Computed values

Crystal	System	Method	Remark	E_diss at 0 K [eV]
gas-phase dissociation Si(OMe)2(OiPr)⁻ → Si(OMe)(OiPr)⁻ + OCH3	-	ωB97M-V//ωB97X-D3(BJ)	not checked against measurements	4.49
gas-phase dissociation InMe2(OiPr)⁺ → InMe(OiPr)⁺ + CH3	-	ωB97M-V//ωB97X-D3(BJ)	not checked against measurements	0.92
reaction P(O)H2⁺(g) → PH2⁺(g) + O(g)	-	ωB97M-V//ωB97X-D3(BJ)	not checked against measurements	5.41
reaction CFBrI⁺(g) → CFBr⁺(g) + I(g)	-	ωB97M-V//ωB97X-D3(BJ)	not checked against measurements	3.24
loss of neutral OH from Ir(OH)2⁻ to form Ir(OH)⁻ in the gas phase	-	ωB97M-V//ωB97X-D3(BJ)	not checked against measurements; a ground state's spin is unsure	4.63
reaction N2O⁺(g) → NO(g) + N⁺(g)	parent molecule: nitrous oxide	ωB97M-V//ωB97X-D3(BJ)	not checked against measurements	6.68
gas-phase dissociation HfH(NMe2)3⁺ → Hf(NMe2)3 + H⁺	-	ωB97M-V//ωB97X-D3(BJ)	not checked against measurements	9.68
the gas-phase dissociation Mo(C4H6)(CO)3⁻ → Mo(CO)3⁻ + 1,3-C4H6	ligand: butadiene	ωB97M-V//ωB97X-D3(BJ)	not checked against measurements	2.85
gas-phase dissociation Rh(thd)⁺ → Rh + thd⁺ (rearranged)	thd: 2,2,6,6-tetramethyl-3,5-heptanedionato	ωB97M-V//ωB97X-D3(BJ)	not checked against measurements; a ground state's spin is unsure; an atom's spin-orbit lowering may be too small	2.76
SbCl5⁻(g) → SbCl4(g) + Cl⁻(g)	-	ωB97M-V//ωB97X-D3(BJ)	not checked against measurements	2.42
reaction GeHI2⁺(g) → GeHI⁺(g) + I(g)	-	ωB97M-V//ωB97X-D3(BJ)	not checked against measurements	2.61
rearranged RuS3⁺ → RuS2 + S⁺ (gas phase)	-	ωB97M-V//ωB97X-D3(BJ)	not checked against measurements; unsure, as CCSD(T) disagrees; the double hybrid and the other functionals disagree; spin-contaminated; a ground state's spin is unsure	6.08
the gas-phase dissociation WFCl5⁺ → WFCl4 + Cl⁺	-	ωB97M-V//ωB97X-D3(BJ)	not checked against measurements	4.69
gas-phase dissociation CoCl2(NHMe2)⁺ → CoCl2⁺ + HNMe2	-	ωB97M-V//ωB97X-D3(BJ)	not checked against measurements	2.99
gas-phase dissociation Te(tBu)2⁻ (in loosely held pieces) → Te(tBu)⁻ + tBu	-	ωB97M-V//ωB97X-D3(BJ)	not checked against measurements	0.23
the gas-phase dissociation NiI(NH2)⁻ → Ni(NH2) + I⁻	-	ωB97M-V//ωB97X-D3(BJ)	not checked against measurements	2.20